DFT results

Ba4BiNSe (space group I4mm, #107), temperature: 600, bands: hse06, carriers: holes, doping: 19
functional: r²SCAN's bands fitted to HSE06's (with spin-orbit coupling)
band gap used in the calculation (HSE06 with spin-orbit coupling): 0.78 eV

Mn3Ni5Sn4 (space group P-3m1, #164)
functional: r2SCAN
calculated energy gap: 0.00 eV

In2SnTe (space group I-42d, #122)
functional: r²SCAN+rVV10
volume: 35.9 Å³ per atom

Na2Sn2S3 (space group I2_13, #199), (100)-oriented surface
functional: r2SCAN
E_surf: 0.41 J/m^2

Nb4C3Cl2 (space group P-3m1, #164), spin-orbit: if heavy
functional: r2SCAN
logarithmic moment ω_log of the Eliashberg spectral function at the r2SCAN level, after any spin-orbit correction: 26.9 meV
r2SCAN London penetration depth λ_L in the clean limit, including any SOC correction: 84 nm
clean-limit coherence length (r2SCAN, with any SOC correction): 44 nm
relative spread of the superconducting gap over the Fermi surface (r2SCAN, with any SOC correction): 50 %
r2SCAN λ⟨ω²⟩ with spin-orbit correction where applied: 970 meV²

Fe8Co7Ni (space group P4/mmm, #123)
functional: r2SCAN
compression modulus: 198 GPa

Mo3Tc4RuAl2 (space group P4/mmm, #123)
functional: PBEsol
compression modulus: 258 GPa

MoO3 (molybdenum trioxide) (space group Ima2, #46)
functional: r²SCAN+U
magnetic moment: 0.00 Bohr magnetons per atom

BiSb3Te6 (space group C2/m, #12)
functional: perturbation theory (r²SCAN)
electronic dielectric constant supplied to AMSET: 32.5

AgCuHgGeTe4 (space group I-4)
functional: r²SCAN+rVV10
enthalpy of formation: -0.10 eV per atom

Zn2Ga2O5 (space group R3m, #160)
functional: Kwant, on bands from HSE06 with spin-orbit coupling
remark: or less
J_peak (forward tunnelling): -6 log₁₀ of A/cm²
reverse tunneling current at V_R = 0.3 V: -6 log₁₀ of A/cm²

1T-TiTe2 (space group P-3m1), spin-orbit: if heavy
functional: Eliashberg theory (on r²SCAN's linear response, with PBEsol's spin-orbit correction)
r2SCAN superconducting transition temperature from isotropic Eliashberg theory including any spin-orbit correction: 0.0 K
r2SCAN superconducting critical temperature from the anisotropic Eliashberg equations with any spin–orbit coupling (SOC) correction applied: 0.0 K
r2SCAN e-ph coupling parameter λ (incl. SOC correction, if any): 0.30
logarithmic moment ω_log of the Eliashberg spectral function at the r2SCAN level, after any spin-orbit correction: 14.0 meV
γ (r2SCAN, with SOC correction if any): 3.68 mJ/(mol K²)
r2SCAN λ⟨ω²⟩ with spin-orbit correction where applied: 79 meV²